Calculated properties

| Compound | Symmetry | Case | Method | Remark | Surface energy [J/m2] |
|---|---|---|---|---|---|
| NbTi<sub>2</sub>CN<sub>2</sub> | I4mm, no. 107 | (100) surface plane, film thickness 4.6 Å | BLYP | doubtful: it includes the strain energy of another functional's geometry | 2.56 |
| HgSnS<sub>2</sub> | P-1, no. 2 | (001) surface plane, film thickness 9.2 Å | HSEsol | doubtful: it includes the strain energy of another functional's geometry | 0.47 |
| Al<sub>4</sub>Ir<sub>5</sub>Mo | P4/mmm, no. 123 | (101) surface plane, film thickness 11.4 Å | BEEF-vdW | doubtful: it includes the strain energy of another functional's geometry | 2.78 |
| BiCa<sub>4</sub>Te<sub>2</sub>Br | I4/mmm, no. 139 | (100) surface plane, film thickness 9.4 Å | GAM | doubtful: it includes the strain energy of another functional's geometry | 0.24 |